Simulation summary

## Sc4In2GaAlN8 [Cm], +3% uniaxial strain along [010]
PBEsol results
d_max from N to its first coordination shell: 2.361 Å
average Poisson strain: -0.619 %

## Ga2Al3NP4 [Cm, #8], (100)-plane biaxial strain: -1%
PBEsol results
d_max from N to its first coordination shell: 2.043 Å
out-of-plane strain normal to (100): 0.720 %